{"formula": "MgMo2Si2", "sg": "P4/mbm", "xc": "SOGGA", "formation energy per atom [eV per atom]": -0.4}